Compound & Space group & System & Theory & Remark & Result \\
\hline
free-standing SnO2 in the rutile structure (P42/mnm, (101) slab, thickness = 6 cation layers) & - & with 1 HF taken up on each face per 27 Å² cell & LDA on r²SCAN+rVV10 geometries & not checked against measurements & surface formation energy (mean of both faces, relative to the crystal and free HF at 0 K) 0.39 J/m^2; energy relative to bulk rutile (P42/mnm) and isolated HF at 0 K 108.9 meV per cation; average adsorption energy E_ads per HF molecule, referenced to the clean slab (negative if favourable) -2.402 eV \\
surface reaction Al(CH3)2Cl(a) → Al(CH3)Cl(a) + CH3(a) on Al-terminated θ-CuAl2(001) with a pre-existing CH3 adlayer of density 6.8 nm⁻² & - & 1.46 nm² cell & RPBE//rev-vdW-DF2 & the surface itself rearranges; the layer rearranges into a higher form than its reference, and a lower one may exist; it binds differently on the clean surface & TS energy shift, covered minus clean surface, gas-referenced 2.84 eV \\
O vacancy near the interface of SiO2 on Si3N4 & - & 2.6 Å into the amorphous SiO2 from interface 2, at a site bonded to 2 Si & HSE06 & one site in one model; a metastable level; this method missed its lab check & E(+1/0) − EV, with EV of amorphous Si3N4 0.12 eV; trap level (+1/0) below EC of a-Si3N4 4.32 eV; E(+1/0) − EV, with EV of amorphous SiO2 2.47 eV; trap level (+1/0) below EC of a-SiO2 5.00 eV \\
Hf(NEtMe)4 adsorbed on bare α-Al2O3(0001) & - & coverage 0.73 per nm², intact & r²SCAN+rVV10 & - & sum of the net atomic Bader charges over the adsorbate -0.14 e; ΔE_vac on adsorption -0.62 eV \\
one N atom replacing one O atom in amorphous In-Zn oxide (In:Zn atomic ratio 5:1) & - & at an O site originally bonded to Zn at 1.97 Å, Zn at 2.01 Å, In at 2.16 Å, In at 2.18 Å & r2SCAN & a learned potential made the glass; not checked against measurements, and a related check on crystals missed; the RPA puts such levels lower in energy; one site in one model; in a larger cell the conduction band may take its electrons & transition level ε(+1/-1) measured down from the CBM 0.27 eV \\
adlayer of (CH3)3CN on the Si termination of Mo3Si(110) & - & 2.03 nm² cell & rev-vdW-DF2 & the surface itself rearranges; a forced packing, past saturation; may be far too high, as forms that rebuild the surface were set aside & work function at a coverage of 4.9 per nm² 3.32 eV; average Bader charge per adsorbate at a coverage of 4.9 nm⁻² -1.09 e \\
a free-standing (110) film of 5 cation layers cut from tetragonal (P42/nmc) ZrO2 & - & indexed on a 3.6 × 3.6 × 5.2 Å cell, bare, held to its symmetry & r²SCAN+rVV10 & not checked against measurements; keeps its phase only while its symmetry is held; the k-mesh can miss a band edge & bulk-referenced electron affinity (average of the two surfaces) 3.51 eV \\
the aqueous cleavage of the Si-N bond of Si(NH2)(OH)2-NHSiH3 (a cluster model of silicon nitride) by OH⁻ & - & 3 further explicit waters, etchant at 1 mol/L, associative path & ωB97M-V/SMD//B3LYP-D4 & this method missed its lab check; probably overstates the barrier, as another protonated group would leave first; ωB97M-V's Si-N barriers are far below those from measured etch rates & Gibbs free energy barrier at 25 °C (largest rise from the reactants or any preceding minimum) 46.5 kJ mol⁻¹; log₁₀(k_TST/s⁻¹) per bond (25 °C, [etchant] = 1 M) 4.6 \\
B1 titanium carbide & - & rhenium substitutional on titanium & RPBE & not checked against measurements & one third of the trace of the isotropic elastic dipole tensor, Tr(P)/3 (positive if the defect expands the lattice) -2.5 eV \\
AbC BcA-stacked parallel HfS2 bilayer & - & sites lettered from the bottom, anions in capitals & LDA & not checked against measurements & calculated band gap Eg 0.79 eV \\
fluorinated (10-10)-oriented wurtzite ZnO, fluorine areal density 11.9×10¹⁴ cm⁻² & - & reaction Zn* + 2 F* + PMe3(g) → Zn vacancy + ZnF2(PMe3)(g) at a top Zn atom (originally bonded to 4 F and 1 O), 1.34 nm² cell & r²SCAN+rVV10 & not checked against measurements; the surface is metastable, as it has a lower form & overall reaction energy per removed atom 1.63 eV \\
anatase TiO2 with 1 Zn for Ti and 1 O vacancy in 8 formula units & - & lowest arrangement found, stress-free, space group Cm, the ideal anatase cell's axes a ≤ b & LDA & not checked against measurements; an anion lies between two sites, so this means little; includes local shifts around the defects & mean Ti polar displacement along the a axis 0.000 angstrom; average polar displacement of Ti along b 0.010 angstrom; polar displacement parallel to c averaged over titanium sites 0.012 angstrom \\
gas-phase dissociation C7F8⁻ → C7F7 (SMILES F[C](F)c1c(F)c(F)c(F)c(F)c1F) + F⁻ & - & parent molecule: octafluorotoluene & ωB97M-V//ωB97X-D3(BJ) & not checked against measurements & ΔE_diss(0 K) 2.51 eV \\
gaseous Mo(CO)5(PMe3) & - & name: pentacarbonyl(trimethylphosphine)molybdenum & B2GP-PLYP-D3(BJ)//ωB97X-D3(BJ) & not checked against measurements; an electronic state is unsure; more diffuse functions might bind the anion more; the ion is at best metastable & vertical photodetachment energy of the anion -0.08 eV \\
gas-phase dissociation IrCp(N2)⁻ → Ir(N2) + Cp⁻ & - & - & ωB97M-V//ωB97X-D3(BJ) & not checked against measurements & ΔE_diss(0 K) 2.81 eV \\
aluminum–scandium co-doped tetragonal Hf0.5Zr0.5O2 (P42/nmc), on 6.25% and 6.25% of cation sites respectively, with 3.12% of O sites vacant as compensation & - & stress-free, one quasi-random Hf14Zr14Al2Sc2O62 cell & PBEsol & not checked against measurements; the tetragonal cell is distorted, and is tetragonal only on average; the cell is held, and may deform if free & one third of the trace of the optical dielectric tensor 5.15 \\
bilayer of H-MoSTe (Te-Mo-S from the bottom) on WSe2 sliding from AbA BaB to AbA CbC stacking & - & sites lettered from the bottom, anions in capitals, strained to a common lattice & optB86b-vdW & not checked against measurements; sensitive to the choice of valence shells & interlayer binding energy per unit area in the AbA BaB configuration 26.12 meV/Å²; energy barrier for sliding out of AbA BaB stacking 38.65 meV per unit cell; interlayer sliding barrier per unit area starting from the AbA BaB configuration 4.057 meV/Å²; interlayer sliding barrier starting from AbA CbC stacking 1.12 meV per unit cell; interlayer τ_max (sliding from AbA BaB) 761 MPa \\
Al2Ti & No. 65 & 0.2 at.% excess Al, with the a axis shorter than b & RPBE + dilute-defect thermodynamics & the same calculation in r2SCAN missed its lab check on diffusion in compounds; may not be converged with the cell's size & Q_eff ∥ b (300 °C, Al antisite-vacancy pair, formation + migration) 2.73 eV \\
zinc-blende GaAs & F-43m & C on Ga's site & DD-RSH-CAM & this method missed its lab check & upper limit of the stable charge-state range 1 e; lowest stable charge state -1 e \\
La-doped tetragonal (P42/nmc) HfO2 with La on 12.5% of cation sites and compensating vacancies on 3.12% of O sites & - & clamped to the polar phase's (001) plane at -2% biaxial strain, in its own lowest orientation, one quasi-random Hf28La4O62 cell & HSE06 on r²SCAN+rVV10 geometries & not checked against measurements; the tetragonal cell is distorted, and is tetragonal only on average & calculated band gap Eg (counting any defect levels) 5.62 eV \\
N on O's site in amorphous In-Ga-Zn oxide (In:Ga:Zn = 1:1:2) & - & at an O site originally bonded to Ga at 1.88 Å, Zn at 2.02 Å, Zn at 2.07 Å, Zn at 2.08 Å & HSE06 (relaxed in HSE06) & a learned potential made the glass; not checked against measurements, and a related check on crystals missed; one site in one model; may include the glass's own relaxation; includes a lasting rearrangement of the glass & defect correlation energy U_eff 0.01 eV \\
amorphous GaZnO_x (Ga/Zn = 1/2) & - & Zn atom (bonded to 4 O at 1.94 to 2.13 Å), defect-free, quenched sample 1 & r²SCAN with semicore states & such values missed their lab check; a learned potential made the glass & QCC C_Q for Zn-67 25.8 MHz \\
reaction RhCp(CO)2* → Rh(cyclo[CCHCHCHCH])(CO)2* + H* on Rh(111) precovered with 10.2 O per nm² & - & 1.57 nm² cell & rev-vdW-DF2 & this method missed its lab check on clean surfaces' barriers & forward barrier Ea,fwd, referenced to the adsorbed reactant 1.70 eV; TS energy vs. gas-phase reactant -0.58 eV; TS energy shift, covered minus clean surface, gas-referenced 2.06 eV \\
amorphous phase of In-Ga-Zn-O with 3:1:2 cation stoichiometry & - & H atom (of a hydroxyl; nearest O at 0.989 and 1.69 Å; its O has Ga at 1.91 Å (which has 5 O), Zn at 2.02 Å (4 O)) at interstitial H (charge -1; as a hydroxyl; nearest metals Zn at 2.3 Å, Ga at 2.4 Å, Zn at 2.7 Å, In at 2.8 Å and Ga at 2.8 Å) & HSE06 on r²SCAN geometries & such values missed their lab check, which had only other elements; a learned potential made the glass; it may ionize in a larger cell; metals trap two of the electrons, and in HSE06 such forms are almost never as stable as charge +1; includes a lasting rearrangement of the glass & quadrupolar coupling C_Q(²H) 0.221 MHz; quadrupole asymmetry parameter η 0.03 \\